Simulation summary

CrCo<sub>6</sub>Sn in P4/mmm by PET-OMat-S (machine-learned potential) -> formation energy per atom 0.05 eV atom⁻¹
Ru<sub>2</sub>HfVN<sub>4</sub> in R3m by PET-OMat-S (machine-learned potential) -> volume per atom 10.2 A^3/atom